At the transition-state theory on r2SCAN+rVV10 level, the reaction SiMe3(NMe2) → C5H14NSi* + H* (by C-H scission; SiMe3(NMe2) = (dimethylamino)trimethylsilane) on Ru(0001), with a full layer of H in fcc hollows (1.01 nm² cell, gas at 10 Pa) (remark: this method missed its lab check on sticking probabilities; a structure isn't fully relaxed; another reaction may be faster; assumes that the H is carried off; the saddle may be that of another motion) shows a common logarithm of the net per-site reaction rate in s⁻¹ at 150 °C, competition from other reactions ignored of -8.5, a common logarithm of the net per-site reaction rate in s⁻¹ at 250 °C, competition from other reactions ignored of -7.1, a common logarithm of the net per-site reaction rate in s⁻¹ at 350 °C, competition from other reactions ignored of -6.0 and a common logarithm of the net per-site reaction rate in s⁻¹ at 450 °C, competition from other reactions ignored of -5.3.
According to r2SCAN+rVV10, wurtzite-type GaN with indium substituted on 33.3% of the cation sites ((0001) film at +1% biaxial strain, one quasi-random Ga32In16N48 cell) (remark: this method missed its lab check) has an in-plane optical dielectric constant (perpendicular to c) of 6.25 and a high-frequency dielectric constant parallel to the c axis of 6.37.